First-principles data

| Compound | Space group | Case | Method | Remark | Result |
|---|---|---|---|---|---|
| trigonal HfTa2C3 (hafnium tantalum carbide) | P-3m1 | neutral tantalum-on-hafnium antisite defect, 24-atom cell, from the pure elements | LDA | doubtful: it includes the strain energy of another functional's geometry | E_f 1.0 eV |
| In2PAs | I-42d | (110) surface, 4.3 Å film | PET-OMat-S (machine-learned potential) | - | E_surf 0.4 J m-2 |